Within r²SCAN, Ba2LaZn2TaO8 in P4/mmm is found to have a formation energy of -2.85 eV per atom. NpPtKS$_3$ in Cmcm, No. 63 was studied in r²SCAN, where its formation energy equals -1.39 eV per atom. Pd5Bi in C2/m was studied in r²SCAN, where its formation energy equals -0.20 eV per atom. AuBiCl$_6$ in P$\bar{1}$, No. 2 was studied in r2SCAN+rVV10, where its formation energy equals -0.88 eV per atom.